Calculated properties

Task: estimate the AM05 result for a neutral niobium monovacancy (V_{Nb}) in ScSi2NbO8 (space group I-4) (48-atom cell).
Answer: net spin magnetic moment per cell 5 Bohr magnetons and highest spin magnetic moment among all atomic sites 0.864 Bohr magnetons

Q: What does vdW-DF-cx give for Mn substituting for Ti in LiNbO3-type MgTiO3 (space group R3c) (12.5% Mn)?
A: The net spin magnetic moment per cell is 3 Bohr magnetons and the highest spin magnetic moment among all atomic sites is 2.569 Bohr magnetons.

Task: estimate the SOGGA result for a neutral Co vacancy in CoPt6Ni5 (space group P4/mmm) (48-atom cell) (remark: doubtful).
Answer: net spin magnetic moment per cell 28.71 Bohr magnetons

Q: What does r2SCAN give for a neutral O interstitial in Ba3HfFe2O9 (space group P-3m1) (30-atom cell)?
A: The net spin magnetic moment per cell is 16 Bohr magnetons and the highest spin magnetic moment among all atomic sites is 3.447 Bohr magnetons.

Q: What does r2SCAN+rVV10 give for a neutral niobium monovacancy (V_{Nb}) in Mg4AlNbO8 (space group F-43m) (56-atom cell)?
A: The net spin magnetic moment per cell is 5 Bohr magnetons and the highest spin magnetic moment among all atomic sites is 0.810 Bohr magnetons.

Q: What does r2SCAN give for bromine on the oxygen site (Br_{O}) (5-fold site) in high-temperature hexagonal BaAl2O4 (12.5% Br)?
A: The net spin magnetic moment per cell is 1 Bohr magnetons and the highest spin magnetic moment among all atomic sites is 0.069 Bohr magnetons.

Q: What does r2SCAN+rVV10 give for a neutral manganese monovacancy (V_{Mn}) in Mg3MnN3 (space group Cmcm) (28-atom cell)?
A: The net spin magnetic moment per cell is 1 Bohr magnetons and the highest spin magnetic moment among all atomic sites is 0.895 Bohr magnetons.

Q: What does PBEsol give for ruthenium on the copper site (Ru_{Cu}) in chalcopyrite CuGaTe2 (space group I-42d) (1 in 10) (remark: doubtful: the moment doesn't fit the electron count, so bands are partly filled on this k-mesh)?
A: The net spin magnetic moment per cell is 2.185 Bohr magnetons and the highest spin magnetic moment among all atomic sites is 1.024 Bohr magnetons.

Q: What does LDA+U give for a neutral oxygen interstitial (O_{i}) in SrMnTeO6 (space group P312) (27-atom cell)?
A: The net spin magnetic moment per cell is 8.999 Bohr magnetons and the highest spin magnetic moment among all atomic sites is 3.085 Bohr magnetons.

Q: What does LDA give for a neutral germanium monovacancy (V_{Ge}) (site 3 of 5) in ordered Si0.5Ge2.5N4 (space group Pm) (28-atom cell)?
A: The net spin magnetic moment per cell is 3.948 Bohr magnetons and the highest spin magnetic moment among all atomic sites is 0.568 Bohr magnetons.

Task: estimate the PBEsol result for tellurium on the chlorine site (Te_{Cl}) (site 1 of 2) in ordered RbCl0.75Br0.25 (space group I4/mmm) (1 in 15).
Answer: net spin magnetic moment per cell 1 Bohr magnetons and highest spin magnetic moment among all atomic sites 0.708 Bohr magnetons

Q: What does optB86b-vdW+U give for a neutral uranium monovacancy (V_{U}) in rhombohedral UCaO4 (24-atom cell)?
A: The net spin magnetic moment per cell is 6 Bohr magnetons and the highest spin magnetic moment among all atomic sites is 0.875 Bohr magnetons.

Task: estimate the PBEsol+SOC result for manganese on the tin site (Mn_{Sn}) in chalcopyrite ZnSnSb2 (25% Mn) (remark: doubtful: the moment doesn't fit the electron count, so bands are partly filled on this k-mesh).
Answer: net spin magnetic moment per cell 3.618 Bohr magnetons, highest spin magnetic moment among all atomic sites 3.739 Bohr magnetons and largest orbital moment magnitude on any atom 0.032 Bohr magnetons

Task: estimate the LDA result for bromine on the oxygen site (Br_{O}) in Ba2SrSeO6 (space group Fm-3m) (1 in 24).
Answer: net spin magnetic moment per cell 0.998 Bohr magnetons and highest spin magnetic moment among all atomic sites 0.190 Bohr magnetons

Q: What does PBEsol give for nickel on the copper site (Ni_{Cu}) in CuAs3O8 (space group C2/m) (1 in 4) (remark: doubtful: the moment doesn't fit the electron count, so bands are partly filled on this k-mesh)?
A: The net spin magnetic moment per cell is 2.852 Bohr magnetons and the highest spin magnetic moment among all atomic sites is 1.497 Bohr magnetons.

Task: estimate the rMS-RPBEl result for a neutral Si vacancy in Cd2SiO4 (space group Fddd) (28-atom cell).
Answer: net spin magnetic moment per cell 4 Bohr magnetons and highest spin magnetic moment among all atomic sites 0.766 Bohr magnetons